DFT results

DFT (r2SCAN) predicts that a Ru atom occupying a Fe lattice site in FeMnSi$_2$ [P4/mmm] (1 in every 8 substituted) has a unit-cell parameter a of 3.907 Å, a c lattice constant of 2.751 Å, a mean distance between the dopant and its 8 nearest neighbours of 2.450 Å and a volumetric strain based on volume per atom of 1.625 %. hybrid DFT (HSE06) predicts that Al$_2$As$_5$B$_2$In [P1] has a theoretical maximum gap around the Fermi energy of 0.871 eV and a theoretical energy gap between occupied and unoccupied states of 0.871 eV. DFT (r2SCAN) gives BaSr$_4$Zn [P4/mmm] an electronic density of states near the Fermi level (within about 0.2 eV) of 1.280 states/eV per atom. DFT-PBEsol gives the CdHg$_2$Te$_3$(110) surface [F222] (6.0 Å slab) an ionization potential (IP) of 5.21 eV. DFT (LDA) predicts that the LiNaO$_2$Zn(100) surface [C2/m] (5.3 Å slab) (remark: doubtful: it includes the strain energy of another functional's geometry) has a surface energy per unit area of 0.56 J m⁻². PBEsol+D3 predicts that the InMg$_3$Zn$_2$(110) surface [P4/mmm] (9.2 Å slab) (remark: doubtful) has an electronic density of states near the Fermi level (within about 0.2 eV) of 0.475 states/eV per atom. DFT (LDA) predicts that an Al atom occupying a Si lattice site (site 1 of 4) in CGe$_2$Si$_2$ [Imm2] (1 in every 20 substituted) has an electronic density of states near the Fermi level (within about 0.4 eV) of 0.113 states/eV per atom. MACE-MPA-0+D3(BJ) (machine-learned potential) predicts that CaGa$_2$P$_4$Sr$_2$ [P1] has a Voigt–Reuss–Hill shear modulus of 30.32 GPa, a Young's modulus E in the Hill approximation of 77.44 GPa, a highest Γ-point phonon frequency of the simulation cell of 349.3 1/cm, an energy relative to the composition-weighted average of Sr$_3$Ga$_2$P$_4$ and Ca$_3$Ga$_2$P$_4$ in their C2/c forms of 1.659 meV/atom, an isotropic Poisson ratio (VRH) of 0.277 and an isotropic aggregate V$_P$ of 5.100 km s⁻¹. MS1 predicts that Al2NP [Cm] has a theoretical maximum gap around the Fermi energy of 0.632 eV and a theoretical energy gap between occupied and unoccupied states of 0.632 eV. DFT-PBEsol gives the (110) surface of Ta2SnO6 [C2/m] (7.1 Å film) (remark: doubtful: the cells may differ in a second way, such as a distortion that only some of them made, so their differences needn't come from the stated change) a surface energy per unit area of 0.56 J m⁻². PBEsol+DMFT gives a Be atom occupying a Si lattice site in B20 CoSi (Be doping level: 6.25%) a maximum long-time d-shell magnetic moment in the paramagnetic phase of 0.166 μ_B and a highest instantaneous on-site magnetic moment of the d electrons of 1.298 μ_B. DFT (r2SCAN) predicts that the CaPt$_3$Si(100) surface [I4mm] (6.0 Å slab) has a surface energy per unit area of 1.47 J m⁻². DFT (r2SCAN) predicts that a Na atom occupying a Fe lattice site in FeGa$_3$ [P4$_2$/mnm] (1 in every 8 substituted) (remark: doubtful) has an energy of substitution of 3.65 eV. DFT (r2SCAN) predicts that the (100) surface of YFe4Ge2 [P42/mnm] (10.7 Å film) (remark: doubtful) has a WF of 4.51 eV. LDA+U predicts that the (110) surface of CaTi2WO8 [C2/m] (14.1 Å film) (remark: doubtful: it includes the strain energy of another functional's geometry) has a surface energy per unit area of 1.17 J m⁻². DFT (LDA) gives NbO$_{10}$V$_3$ [Pm] (remark: doubtful: it includes the strain energy of another functional's geometry) an enthalpy of formation of -2.73 eV/atom.